an O vacancy in a stack of monoclinic HfO2(010) between TiN(001) electrodes with 7.5 more O per nm², 2.1 Å from the electrode's outer plane at interface 2, at a site bonded to 2 Hf + 1 Ti, 9.4×10¹³ per cm² | r²SCAN (remark: one site in one model) | Bader electron transfer from the defect to the electrode: 0.98 | min. Ti-Hf dist. across vacancy: 3.59 Å